DFT results

| Crystal | System | Functional | Remark | Reaction energy for filling the oxygen vacancy with ½Cl2 (charge state 0 → +1, Fermi level at the CBM, negative if favorable) [eV] |
|---|---|---|---|---|
| substitutional Cl on the O site in amorphous In-Zn-O (In:Zn = 1:2) | 4-fold O site, pre-defect distances 1.96/2.03 Å to Zn and 2.06/2.46 Å to In | HSE | a learned potential made the glass; not checked against measurements; one site in one model; includes a lasting rearrangement of the glass | -1.50 |